## interstitial H near the interface of amorphous Al2O3 on SnO(001), 0.4 Å into the amorphous Al2O3 from interface 1, bonded to 1 O at charge +1, bonded to 1 Sn at charge -1
HSE06+D3(BJ) results
remark: one site in one model; its depth differs with its charge
net spin moment (charge state -1): 0.00 μB
length of the H atom's shortest bond, to Sn (charge state -1): 1.857 Å
intrinsic atomic orbital (IAO) charge of the H atom (charge state -1): -0.24 e